DFT results

According to r2SCAN+rVV10, the reaction Hf(NMe2)4 → C8H23HfN4* + H* (by C-H scission; Hf(NMe2)4 = tetrakis(dimethylamido)hafnium) at a full inhibitor layer of 1,2-ethanedithiol (bound by ethanedithiol → C2H4* + 2 S* + H2; 2.0 per nm²) on bare W(110) (1.48 nm² cell) (remark: the inhibitors move aside, over an unknown barrier) has a Bader partial charge on the reacting W atom in the transition-state structure of 0.24 e, a Bader partial charge on the reacting C atom in the transition-state structure of 0.68 e and a Bader partial charge on the reacting H atom in the transition-state structure of -0.33 e.